DFT results

formula	symmetry	case	method	remark	τ_ideal (true shear stress, first peak) [GPa]
Ge3N4 (germanium nitride)	P6_3/m	β-Si3N4 prototype, sheared along [0001] on (01-10), all other stresses zero	DFT-PBEsol	the same calculation in r2SCAN missed its lab check	10.8
VN (vanadium nitride)	Fm-3m	fully relaxed (110)[1-10] shear deformation	RPBE	the same calculation in r2SCAN missed its lab check; in r2SCAN the structure is unstable, or nearly so, even before it's strained; earlier instabilities weren't tested	24.0
GeTe (germanium telluride)	R3m	polar rhombohedral phase, (01-1-1)[10-11] shear, remaining stresses relaxed	DFT-PBEsol	the same calculation in r2SCAN missed its lab check; the functionals may not fail in the same way; the crystal gives way abruptly	0.35
BAs	F-43m	in shear on (110) along [1-10], other stresses relaxed	DFT-PBEsol	the same calculation in r2SCAN missed its lab check; another distortion may set in much earlier	21.9